{"compound": "CaAgScF6", "space_group": "P42nm", "system": "holes", "method": "HSE06 with spin–orbit coupling", "remark": "The holes are so heavy that they may hop rather than move in bands, which the calculation assumes", "Seebeck coefficient α for a doping density of 1e+18/cm³ at 600 K [μV K⁻¹]": 825, "Seebeck coefficient α for a doping density of 1e+19/cm³ at 600 K [μV K⁻¹]": 626, "Seebeck coefficient α for a doping density of 1e+20/cm³ at 600 K [μV K⁻¹]": 427, "Seebeck coefficient α for a doping density of 1e+21/cm³ at 600 K [μV K⁻¹]": 224}
{"compound": "high-temperature germanium disulphide", "system": "valence-band holes", "method": "r²SCAN with spin–orbit coupling", "Seebeck coefficient α for a doping density of 1e+18/cm³ at 600 K [μV K⁻¹]": 723, "Seebeck coefficient α for a doping density of 1e+19/cm³ at 600 K [μV K⁻¹]": 524, "Seebeck coefficient α for a doping density of 1e+20/cm³ at 600 K [μV K⁻¹]": 326, "Seebeck coefficient α for a doping density of 1e+21/cm³ at 600 K [μV K⁻¹]": 130}
{"compound": "Ba(OH)2·3H2O", "space_group": "Pnma, No. 62", "system": "n-type carriers", "method": "HSE06 with spin–orbit coupling", "Seebeck coefficient α for a doping density of 1e+18/cm³ at 600 K [μV K⁻¹]": -483, "Seebeck coefficient α for a doping density of 1e+19/cm³ at 600 K [μV K⁻¹]": -288, "Seebeck coefficient α for a doping density of 1e+20/cm³ at 600 K [μV K⁻¹]": -117}
{"compound": "WNa6P4", "space_group": "P63mc, No. 186", "system": "valence-band holes", "method": "r²SCAN with spin–orbit coupling", "remark": "The undoped crystal's own electrons and holes change the coefficient by 10 μV/K or more up to 10¹⁸ per cm³ at 900 K, and the second set's often at heavier doping and lower temperature too. Those values hang on the gap, and on giving electrons and holes the same relaxation time. r2SCAN usually makes a gap too narrow. HSE06 gives these bands a gap of 1.80 eV", "Seebeck coefficient α for a doping density of 1e+18/cm³ at 600 K [μV K⁻¹]": 772, "Seebeck coefficient α for a doping density of 1e+19/cm³ at 600 K [μV K⁻¹]": 574, "Seebeck coefficient α for a doping density of 1e+20/cm³ at 600 K [μV K⁻¹]": 375, "Seebeck coefficient α for a doping density of 1e+21/cm³ at 600 K [μV K⁻¹]": 181}
{"compound": "Ba2CaSnTe4", "space_group": "P2/m", "system": "holes", "method": "r²SCAN with spin–orbit coupling", "Seebeck coefficient α for a doping density of 1e+18/cm³ at 600 K [μV K⁻¹]": 690, "Seebeck coefficient α for a doping density of 1e+19/cm³ at 600 K [μV K⁻¹]": 492, "Seebeck coefficient α for a doping density of 1e+20/cm³ at 600 K [μV K⁻¹]": 301, "Seebeck coefficient α for a doping density of 1e+21/cm³ at 600 K [μV K⁻¹]": 123}
{"compound": "NaCl-type cadmium(II) selenide", "system": "n-type carriers", "method": "HSE06 with spin–orbit coupling", "Seebeck coefficient α for a doping density of 1e+18/cm³ at 600 K [μV K⁻¹]": -74, "Seebeck coefficient α for a doping density of 1e+19/cm³ at 600 K [μV K⁻¹]": -184, "Seebeck coefficient α for a doping density of 1e+20/cm³ at 600 K [μV K⁻¹]": -105}
{"compound": "hafnium(IV) selenide (HfSe2)", "space_group": "R-3m, No. 166", "system": "valence-band holes", "method": "r²SCAN with spin–orbit coupling", "remark": "The undoped crystal's own electrons and holes change the coefficient by 10 μV/K or more up to 10¹⁸ per cm³ at 600 K and up to 10¹⁹ at 900 K, and the second set's often at heavier doping and lower temperature too. Those values hang on the gap, and on giving electrons and holes the same relaxation time. r2SCAN usually makes a gap too narrow. HSE06 gives these bands a gap of 0.83 eV", "Seebeck coefficient α for a doping density of 1e+18/cm³ at 600 K [μV K⁻¹]": 395, "Seebeck coefficient α for a doping density of 1e+19/cm³ at 600 K [μV K⁻¹]": 331, "Seebeck coefficient α for a doping density of 1e+20/cm³ at 600 K [μV K⁻¹]": 166, "Seebeck coefficient α for a doping density of 1e+21/cm³ at 600 K [μV K⁻¹]": 60}
{"compound": "Li3As", "space_group": "P63/mmc", "system": "electrons", "method": "r²SCAN with spin–orbit coupling", "remark": "The undoped crystal's own electrons and holes change the coefficient by 10 μV/K or more up to 10¹⁸ per cm³ at 900 K, and the second set's often at heavier doping and lower temperature too. Those values hang on the gap, and on giving electrons and holes the same relaxation time. r2SCAN usually makes a gap too narrow. HSE06 gives these bands a gap of 1.08 eV", "Seebeck coefficient α for a doping density of 1e+18/cm³ at 600 K [μV K⁻¹]": -492, "Seebeck coefficient α for a doping density of 1e+19/cm³ at 600 K [μV K⁻¹]": -297, "Seebeck coefficient α for a doping density of 1e+20/cm³ at 600 K [μV K⁻¹]": -123}
{"compound": "ilmenite-type TlSbO3", "space_group": "R-3, No. 148", "system": "n-type carriers", "method": "HSE06 with spin–orbit coupling", "Seebeck coefficient α for a doping density of 1e+18/cm³ at 600 K [μV K⁻¹]": -699, "Seebeck coefficient α for a doping density of 1e+19/cm³ at 600 K [μV K⁻¹]": -501, "Seebeck coefficient α for a doping density of 1e+20/cm³ at 600 K [μV K⁻¹]": -304, "Seebeck coefficient α for a doping density of 1e+21/cm³ at 600 K [μV K⁻¹]": -124}
{"compound": "AgBiMo2O8", "space_group": "I-4", "system": "electrons", "method": "HSE06 with spin–orbit coupling", "Seebeck coefficient α for a doping density of 1e+18/cm³ at 600 K [μV K⁻¹]": -696, "Seebeck coefficient α for a doping density of 1e+19/cm³ at 600 K [μV K⁻¹]": -498, "Seebeck coefficient α for a doping density of 1e+20/cm³ at 600 K [μV K⁻¹]": -303, "Seebeck coefficient α for a doping density of 1e+21/cm³ at 600 K [μV K⁻¹]": -128}
{"compound": "Cu3PSe3S", "space_group": "Cm", "system": "electrons", "method": "HSE06 with spin–orbit coupling", "Seebeck coefficient α for a doping density of 1e+18/cm³ at 600 K [μV K⁻¹]": -526, "Seebeck coefficient α for a doping density of 1e+19/cm³ at 600 K [μV K⁻¹]": -333, "Seebeck coefficient α for a doping density of 1e+20/cm³ at 600 K [μV K⁻¹]": -171, "Seebeck coefficient α for a doping density of 1e+21/cm³ at 600 K [μV K⁻¹]": -75}
{"compound": "In2Sc4O9", "space_group": "P-3c1, No. 165", "system": "valence-band holes", "method": "r²SCAN with spin–orbit coupling", "Seebeck coefficient α for a doping density of 1e+18/cm³ at 600 K [μV K⁻¹]": 822, "Seebeck coefficient α for a doping density of 1e+19/cm³ at 600 K [μV K⁻¹]": 623, "Seebeck coefficient α for a doping density of 1e+20/cm³ at 600 K [μV K⁻¹]": 425, "Seebeck coefficient α for a doping density of 1e+21/cm³ at 600 K [μV K⁻¹]": 230}
{"compound": "CdI2-type nickel(IV) oxide", "system": "n-type carriers", "method": "HSE06 with spin–orbit coupling", "Seebeck coefficient α for a doping density of 1e+18/cm³ at 600 K [μV K⁻¹]": -728, "Seebeck coefficient α for a doping density of 1e+19/cm³ at 600 K [μV K⁻¹]": -530, "Seebeck coefficient α for a doping density of 1e+20/cm³ at 600 K [μV K⁻¹]": -334, "Seebeck coefficient α for a doping density of 1e+21/cm³ at 600 K [μV K⁻¹]": -155}
{"compound": "MoAl3", "space_group": "C2/m", "system": "electrons", "method": "r²SCAN with spin–orbit coupling", "remark": "The undoped crystal's own electrons and holes change the coefficient by 10 μV/K or more up to 10¹⁹ per cm³ at 300 K, up to 10²⁰ at 600 K and up to 10²⁰ at 900 K, and the second set's often at heavier doping and lower temperature too. Those values hang on the overlap, and on giving electrons and holes the same relaxation time. HSE06 gives these bands a gap of 0.09 eV", "Seebeck coefficient α for a doping density of 1e+18/cm³ at 600 K [μV K⁻¹]": -47, "Seebeck coefficient α for a doping density of 1e+19/cm³ at 600 K [μV K⁻¹]": -53, "Seebeck coefficient α for a doping density of 1e+20/cm³ at 600 K [μV K⁻¹]": -87, "Seebeck coefficient α for a doping density of 1e+21/cm³ at 600 K [μV K⁻¹]": -83}
{"compound": "alpha-cesium hydrogen fluoride", "system": "n-type carriers", "method": "HSE06 with spin–orbit coupling", "Seebeck coefficient α for a doping density of 1e+18/cm³ at 600 K [μV K⁻¹]": -498, "Seebeck coefficient α for a doping density of 1e+19/cm³ at 600 K [μV K⁻¹]": -302, "Seebeck coefficient α for a doping density of 1e+20/cm³ at 600 K [μV K⁻¹]": -127}
{"compound": "ordered Mg0.5Hg0.5S", "space_group": "P-4m2, No. 115", "system": "valence-band holes", "method": "r²SCAN with spin–orbit coupling", "Seebeck coefficient α for a doping density of 1e+18/cm³ at 600 K [μV K⁻¹]": 695, "Seebeck coefficient α for a doping density of 1e+19/cm³ at 600 K [μV K⁻¹]": 498, "Seebeck coefficient α for a doping density of 1e+20/cm³ at 600 K [μV K⁻¹]": 304, "Seebeck coefficient α for a doping density of 1e+21/cm³ at 600 K [μV K⁻¹]": 143}